Simulation summary

Pca2₁ ZrO2 with 3.12% Sc on cation sites and 1.56% F on anion sites, stress-free, one Zr31ScO63F SQS, homogeneous ferroelectric reversal, oxygen shifting across the cation planes via the Pbcm phase
functional: LDA
remark: the same calculation in r2SCAN+rVV10 missed its lab check; real films switch at far lower fields
intrinsic coercive field from max. dE/dP along the path, forward switching: 14.2 MV/cm
intrinsic coercive field from the maximum slope of the switching path, backward: 14.2 MV/cm

Pca2_1 ZrO2:Si with 3.12% Si on the cation sublattice and 3.12% uncompensated O vacancies on the O sublattice, zero stress, single Zr31SiO62 SQS cell, homogeneous polarization switching with polar and spacer layers interchanged
functional: r²SCAN
remark: the same calculation in r2SCAN+rVV10 missed its lab check; real films switch at far lower fields
intrinsic coercive field from max. dE/dP along the path, forward switching: 8.9 MV/cm
intrinsic coercive field from the maximum slope of the switching path, backward: 5.1 MV/cm

In-substituted wurtzite Al0.83Sc0.17N (2.08% cation-site substitution), zero stress, single Al39Sc8InN48 SQS, homogeneous polarization switching via the nonpolar h-BN-like phase
functional: LDA
remark: the same calculation in r2SCAN+rVV10 missed its lab check; real films switch at far lower fields
intrinsic coercive field from max. dE/dP along the path, forward switching: 18.1 MV/cm
intrinsic coercive field from the maximum slope of the switching path, backward: 18.3 MV/cm

Pca2_1 ZrO2:Si with 3.12% Si on the cation sublattice and 1.56% uncompensated O vacancies on the O sublattice, 0 GPa, one Zr31SiO63 quasirandom supercell, spatially uniform +P to −P switching, tetragonal pathway
functional: GGA-PBEsol
remark: the same calculation in r2SCAN+rVV10 missed its lab check; real films switch at far lower fields
intrinsic coercive field from max. dE/dP along the path, forward switching: 9.0 MV/cm
intrinsic coercive field from the maximum slope of the switching path, backward: 6.8 MV/cm

La-substituted wurtzite Al0.67Sc0.33N (16.7% cation-site substitution), (0001) epitaxial film, biaxial strain of -2%, alloy modelled by one Al24Sc16La8N48 SQS, spatially uniform P reversal passing through hexagonal BN-like layers
functional: r²SCAN
remark: the same calculation in r2SCAN+rVV10 missed its lab check; real films switch at far lower fields
intrinsic coercive field from max. dE/dP along the path, forward switching: 33.9 MV/cm
intrinsic coercive field from the maximum slope of the switching path, backward: 31.4 MV/cm

polar orthorhombic (Pca21) HfO2 with Be on 6.25% of the cation sites and compensating vacancies on 3.12% of the O sites, 0 GPa, one Hf30Be2O62 quasirandom supercell, spatially uniform +P to −P switching, tetragonal pathway
functional: r²SCAN
remark: the same calculation in r2SCAN+rVV10 missed its lab check; the tetragonal structure is distorted; real films switch at far lower fields
intrinsic coercive field from max. dE/dP along the path, forward switching: 36.2 MV/cm
intrinsic coercive field from the maximum slope of the switching path, backward: 15.9 MV/cm

B-substituted wurtzite AlN (8.33% cation-site substitution), (0001) epitaxial film, biaxial strain of +1%, alloy modelled by one Al44B4N48 SQS, spatially uniform P reversal passing through hexagonal BN-like layers
functional: LDA
remark: the same calculation in r2SCAN+rVV10 missed its lab check; real films switch at far lower fields
intrinsic coercive field from max. dE/dP along the path, forward switching: 31.5 MV/cm
intrinsic coercive field from the maximum slope of the switching path, backward: 31.4 MV/cm

polar orthorhombic (Pca21) Hf0.5Zr0.5O2 with Y on 6.25% of the cation sites and compensating vacancies on 1.56% of the O sites, ε = -1% (biaxial), (001) film, Hf15Zr15Y2O63 SQS supercell, uniform P reversal, oxygen moving across the cation planes via a Pbcm structure
functional: r2SCAN+rVV10
remark: this method missed its lab check; real films switch at far lower fields
intrinsic coercive field from max. dE/dP along the path, forward switching: 17.6 MV/cm
intrinsic coercive field from the maximum slope of the switching path, backward: 16.7 MV/cm

polar orthorhombic (Pca21) Hf0.5Zr0.5O2, (111) film at 0% biaxial strain, one quasi-random Hf16Zr16O64 cell, uniform polarization reversal with the polar and spacer layers swapping roles
functional: GGA-PBEsol
remark: the same calculation in r2SCAN+rVV10 missed its lab check; another path to the same state is lower; real films switch at far lower fields
intrinsic coercive field from max. dE/dP along the path, forward switching: 14.7 MV/cm
intrinsic coercive field from the maximum slope of the switching path, backward: 14.3 MV/cm

Pca2₁ HfO2 with 3.12% V on cation sites and 1.56% N on anion sites, stress-free, one Hf31VO63N SQS, homogeneous ferroelectric reversal, oxygen shifting across the cation planes via the Pbcm phase
functional: r²SCAN
remark: the same calculation in r2SCAN+rVV10 missed its lab check; real films switch at far lower fields
intrinsic coercive field from max. dE/dP along the path, forward switching: 17.2 MV/cm
intrinsic coercive field from the maximum slope of the switching path, backward: 17.2 MV/cm

Hf0.5Zr0.5O2:Ge (Pca2₁, Ge on 6.25% of cation sites), 0 GPa, one Hf15Zr15Ge2O64 quasirandom supercell, spatially uniform +P to −P switching, tetragonal pathway
functional: GGA-PBEsol
remark: the same calculation in r2SCAN+rVV10 missed its lab check; real films switch at far lower fields
intrinsic coercive field from max. dE/dP along the path, forward switching: 8.5 MV/cm
intrinsic coercive field from the maximum slope of the switching path, backward: 8.9 MV/cm

Ca-Ti co-doped wurtzite GaN with 12.5% Ca and 12.5% Ti on the cation sites, zero stress, single Ga36Ca6Ti6N48 SQS, homogeneous polarization switching via the nonpolar h-BN-like phase
functional: r2SCAN+rVV10
remark: this method missed its lab check; real films switch at far lower fields
intrinsic coercive field from max. dE/dP along the path, forward switching: 28.7 MV/cm
intrinsic coercive field from the maximum slope of the switching path, backward: 28.6 MV/cm

ZrO2:Sn (Pca2₁, Sn on 25% of cation sites), 0 GPa, one Zr24Sn8O64 quasirandom supercell, spatially uniform +P to −P switching, tetragonal pathway
functional: r²SCAN
remark: the same calculation in r2SCAN+rVV10 missed its lab check; real films switch at far lower fields
intrinsic coercive field from max. dE/dP along the path, forward switching: 20.2 MV/cm
intrinsic coercive field from the maximum slope of the switching path, backward: 11.5 MV/cm

wurtzite Al0.83Sc0.17N with Ga on 8.33% of the cation sites, stress-free, one quasi-random Al36Sc8Ga4N48 cell, uniform polarization reversal through the layered hexagonal structure
functional: LDA
remark: the same calculation in r2SCAN+rVV10 missed its lab check; real films switch at far lower fields
intrinsic coercive field from max. dE/dP along the path, forward switching: 19.4 MV/cm
intrinsic coercive field from the maximum slope of the switching path, backward: 19.2 MV/cm

polar orthorhombic (Pca21) ZrO2 with Al on 6.25% of the cation sites and compensating vacancies on 1.56% of the O sites, ε = 0% (biaxial), (111) film, Zr30Al2O63 SQS supercell, uniform P reversal, spacer and polar layers trading places
functional: r2SCAN+rVV10
remark: this method missed its lab check; real films switch at far lower fields
intrinsic coercive field from max. dE/dP along the path, forward switching: 4.7 MV/cm
intrinsic coercive field from the maximum slope of the switching path, backward: 2.8 MV/cm

Pca2₁ ZrO2 with Lu on 3.12% and Ta on 3.12% of the cation sites, 0 GPa, one Zr30LuTaO64 quasirandom supercell, spatially uniform +P to −P switching, tetragonal pathway
functional: GGA-PBEsol
remark: the same calculation in r2SCAN+rVV10 missed its lab check; real films switch at far lower fields
intrinsic coercive field from max. dE/dP along the path, forward switching: 11.2 MV/cm
intrinsic coercive field from the maximum slope of the switching path, backward: 10.8 MV/cm

ZrO2:Ge (Pca2₁, Ge on 6.25% of cation sites), (111) film, +1% biaxial strain, Zr30Ge2O64 SQS cell, homogeneous polarization switching via the tetragonal phase
functional: LDA
remark: the same calculation in r2SCAN+rVV10 missed its lab check; real films switch at far lower fields
intrinsic coercive field from max. dE/dP along the path, forward switching: 11.0 MV/cm
intrinsic coercive field from the maximum slope of the switching path, backward: 8.5 MV/cm

Pca21-phase Hf0.5Zr0.5O2 doped with 6.25% Al and 6.25% Sc (cation-site basis) and containing 3.12% compensating O vacancies (O-site basis), stress-free, one Hf14Zr14Al2Sc2O62 SQS, homogeneous ferroelectric reversal, oxygen shifting across the cation planes via the Pbcm phase
functional: GGA-PBEsol
remark: the same calculation in r2SCAN+rVV10 missed its lab check; a more distorted form of the stress-free polar phase is lower; real films switch at far lower fields
intrinsic coercive field from max. dE/dP along the path, forward switching: 15.8 MV/cm
intrinsic coercive field from the maximum slope of the switching path, backward: 14.8 MV/cm

wurtzite Al0.67Sc0.33N with Be on 8.33% of the cation sites and O on 8.33% of the anion sites, stress-free, one quasi-random Al28Sc16Be4N44O4 cell, uniform polarization reversal through the layered hexagonal structure
functional: GGA-PBEsol
remark: the same calculation in r2SCAN+rVV10 missed its lab check; real films switch at far lower fields
intrinsic coercive field from max. dE/dP along the path, forward switching: 8.0 MV/cm
intrinsic coercive field from the maximum slope of the switching path, backward: 9.0 MV/cm

Mg-Nb co-doped wurtzite GaN with 8.33% Mg and 4.17% Nb on the cation sites, zero stress, single Ga42Mg4Nb2N48 SQS, homogeneous polarization switching via the nonpolar h-BN-like phase
functional: GGA-PBEsol
remark: the same calculation in r2SCAN+rVV10 missed its lab check; real films switch at far lower fields
intrinsic coercive field from max. dE/dP along the path, forward switching: 32.4 MV/cm
intrinsic coercive field from the maximum slope of the switching path, backward: 33.0 MV/cm

Pca2₁ ZrO2 with In on 12.5% and Ta on 12.5% of the cation sites, zero stress, single Zr24In4Ta4O64 SQS cell, homogeneous polarization switching with polar and spacer layers interchanged
functional: r²SCAN
remark: the same calculation in r2SCAN+rVV10 missed its lab check; another path to the same state is lower; real films switch at far lower fields
intrinsic coercive field from max. dE/dP along the path, forward switching: 11.8 MV/cm
intrinsic coercive field from the maximum slope of the switching path, backward: 7.8 MV/cm

HfO2:Ti (Pca2₁, Ti on 12.5% of cation sites), zero stress, single Hf28Ti4O64 SQS cell, homogeneous polarization switching with polar and spacer layers interchanged
functional: r2SCAN+rVV10
remark: this method missed its lab check; real films switch at far lower fields
intrinsic coercive field from max. dE/dP along the path, forward switching: 11.8 MV/cm
intrinsic coercive field from the maximum slope of the switching path, backward: 12.7 MV/cm

HfO2:Si (Pca2₁, Si on 6.25% of cation sites), ε = +1% (biaxial), (111) film, Hf30Si2O64 SQS supercell, uniform P reversal, spacer and polar layers trading places
functional: r2SCAN+rVV10
remark: this method missed its lab check; real films switch at far lower fields
intrinsic coercive field from max. dE/dP along the path, forward switching: 7.8 MV/cm
intrinsic coercive field from the maximum slope of the switching path, backward: 7.9 MV/cm

ZrO2:Ti (Pca2₁, Ti on 6.25% of cation sites), ε = 0% (biaxial), (111) film, Zr30Ti2O64 SQS supercell, uniform P reversal, oxygen moving across the cation planes via a Pbcm structure
functional: GGA-PBEsol
remark: the same calculation in r2SCAN+rVV10 missed its lab check; real films switch at far lower fields
intrinsic coercive field from max. dE/dP along the path, forward switching: 13.4 MV/cm
intrinsic coercive field from the maximum slope of the switching path, backward: 13.8 MV/cm